Computed values

A neutral Li interstitial defect in Pb<sub>8</sub>S<sub>3</sub>SeTe<sub>4</sub> in R-3m (32-atom cell) was studied in LAK, where its calculated max. energy gap near E<sub>F</sub> equals 1.038 eV and its calculated energy separation between the highest filled and lowest empty states equals 0.000 eV.